ordered Hg0.75Zn0.25S, (010) slab, about 8 Å thick (on the ordered crystal's own axes)
functional: HSEsol
electron affinity: 4.40 eV

WTe2, Se substituting for Te in a sheet, 4.17% Se
functional: TPSS
electron affinity: 3.67 eV

BaCu2Te2(010) slab (No. 62), 6.6 Å film
functional: HSEsol
electron affinity: 2.65 eV

BiSbTe3, ultrathin sheet
functional: HSE06@PBE
electron affinity: 4.22 eV

Cu2CdSiSe3Te(010) slab (No. 8), 4.1 Å film
functional: r2SCAN
electron affinity: 3.97 eV

B2PSb (R3m), (11-20) surface, 8.6 Å film
functional: HSE06
electron affinity: 4.45 eV

Al2Si2P3Br3 (P31m), sheet, 4 layers
functional: mTASK
remark: doubtful
electron affinity: 4.10 eV

LiSrBi(100) slab (No. 62), 8.1 Å film
functional: PBEsol
electron affinity: 3.34 eV

LaYCu2O4(11-20) slab (No. 164), 3.7 Å film
functional: HISS+SOC
electron affinity: 1.44 eV

TeAsCl, neutral V_Cl in a sheet, 36-atom cell
functional: HISS
remark: doubtful
electron affinity: 5.43 eV

Li2SnF6 (P42/mnm), (001) surface, 4.6 Å film
functional: MS-PBEl
electron affinity: 2.46 eV

YLuO3(0001) slab (No. 148), 9.9 Å film
functional: HSE06
electron affinity: 0.90 eV

SnPtO4(110) slab (No. 109), 4.6 Å film
functional: LDA
electron affinity: 6.45 eV

ordered GaP0.2As0.6Sb0.2(010) slab (No. 44), 6.1 Å film
functional: HSE06
electron affinity: 4.60 eV

K2RuBr6 (C2/m), (110) surface, 11.7 Å film
functional: r2SCAN
electron affinity: 5.61 eV

Rb5H3Cl2(010) slab (No. 12), 8.7 Å film
functional: HSE12s
remark: doubtful: the cells may differ in a second way, such as a distortion that only some of them made, so their differences needn't come from the stated change
electron affinity: 0.73 eV